Computed values

R-3m Ba3Nb2O8(01-12) on R-3m Cs2O(10-14), fit 2 / r²SCAN+rVV10 / ideal work of separation: 0.792 J/m² / shortest interfacial contact distance: 2.28 Å / interfacial dipole: 0.969 eV
Fm-3m Pb(100) on R-3c TeO3(11-20), fit 2 / r²SCAN+rVV10 with HSE06 band edges (remark: this method failed a lab check: a barrier's change between two metals on one substrate) / n-type SBH: -0.248 eV / p-type SBH: 3.39 eV
tetragonal Sr2Nb5O9(001) deposited on cubic Ir(100) / r²SCAN+rVV10 / ideal work of separation: 2.77 J/m² / shortest interfacial contact distance: 2.52 Å / contact potential difference Φ(film) − Φ(substrate): -2.45 eV
BaWN3 (P21/c) / r2SCAN / driving force (−ΔE) for reaction with solid copper: 0.00 eV per Cu atom / weight gain in the first step of copper uptake: 0.0 %
Sn(100)/CaSnO3(001) (orthorhombic perovskite type) stack / r²SCAN+rVV10 / interlayer distance at the interface: 2.00 Å
cubic TiC(100) contact on rhombohedral SrCN2(01-12) / r²SCAN+rVV10 with HSE06 band edges (remark: this method failed a lab check: a barrier's change between two metals on one substrate) / n-type SBH: 2.71 eV / p-type SBH: 1.70 eV
Fm-3m Cu(110) on I4/m XeIF7(112), fit 4 / r²SCAN+rVV10 (remark: this method failed a lab check: work of separation) / ideal work of separation: 2.24 J/m²
tetragonal HfO2(001) deposited on cubic CaTe(100) / r²SCAN+rVV10 / ideal work of separation: 0.742 J/m² / shortest interfacial contact distance: 2.25 Å / interfacial dipole: 0.415 eV
P-3m1 Sm2O2S(0001) on P21/c Ba3P14(010) / r²SCAN+rVV10 / ideal work of separation: 0.417 J/m² / shortest interfacial contact distance: 2.53 Å / interfacial dipole: -1.05 eV
MoSi2 deposited on Si(111) / r2SCAN / γ_int: 1.71 J/m²
cadmium tin phosphide chalcopyrite / derived from HSE06 and from an estimate of the branch point (r²SCAN) / EBP − E_VBM (shifted): 0.489 eV
hexagonal MoP(10-10) deposited on tetragonal CoF2(110) / r²SCAN+rVV10 (remark: this method failed a lab check: work of separation) / ideal work of separation: 0.616 J/m²
Ti2CuGa (Fm-3m) / r2SCAN / calculated E_gap: 0.00 eV
Pnma NdRhO3(001) on R-3m Ba2NF(10-14) / r²SCAN+rVV10 / ideal work of separation: 1.37 J/m² / shortest interfacial contact distance: 1.94 Å / interfacial dipole: 2.14 eV
cubic Mg2Sn(111) deposited on cubic KMgF3(100) / r²SCAN+rVV10 / ideal work of separation: 0.678 J/m² / shortest interfacial contact distance: 2.07 Å / interfacial dipole: 1.23 eV
hexagonal GaN(0001)A deposited on hexagonal GaS(0001), coincidence cell 2 / r²SCAN+rVV10 / ideal work of separation: 0.476 J/m² / shortest interfacial contact distance: 1.65 Å / interfacial dipole: -0.164 eV